DFT results

Crystal & Case & Theory & Remark & Anharmonic fundamental wavenumber (along this mode alone) [cm-1] & Anharmonic first-overtone wavenumber [cm-1] & Anharmonic fundamental wavenumber (with D in place of H) [cm-1] & Anharmonic H/D wavenumber ratio & Anharmonic change of the wavenumber (from the harmonic one) [%] \\
\hline
zinc blende AsGa & interstitial hydrogen adjacent to a sulfur atom occupying an arsenic lattice site (H$_\text{i}$–S$_\text{As}$), charge 0, C3v symmetry, local vibrational mode: the highest of 4, mainly a stretch of Ga-H & DFT (r2SCAN) & the neighbours' giving way would lower it by roughly 1% & 1665 & 3270 & 1196 & 1.392 & -3.6 \\
h-BN & interstitial hydrogen adjacent to a beryllium atom occupying a boron lattice site (H$_\text{i}$–Be$_\text{B}$), at the measured lattice, charge 0, Cs symmetry, local vibrational mode: the only one, mainly a stretch of N-H & DFT (r2SCAN) & - & 3133 & 6090 & 2320 & 1.350 & -5.1 \\